[ωB97X-D3(BJ)] the gas-phase oxidative addition Ir(C2H4)(acac) + SiH2Cl2 → IrH(SiHCl2)(C2H4)(acac), acac: acetylacetonate: Hirshfeld partial charge on Ir in the reaction product = 0.15 e
[ωB97X-D3(BJ)] homogeneous gas reaction in which IrCl(CO)2 oxidatively adds CH3CH2I to afford Ir(C2H5)ClI(CO)2: Hirshfeld partial charge on Ir in the reaction product = 0.21 e